Calculated properties

When a C atom (bonded to 3 H and O) of intact adsorbed MeOH on dried a-SiO₂ with strained, exposed Si atoms and 1.4 free OH groups per nm² (adsorption density 0.69 nm⁻²) is calculated with r2SCAN+rVV10 (remark: one small patch, and a learned potential made the glass; the surface is metastable, as it has a lower form), the minimum C–H bond length is 1.08 Å, the longest C–H bond length is 1.09 Å, the C–O bond length is 1.46 Å and the vertical position with respect to the top non-H surface atom prior to adsorption is 0.4 Å.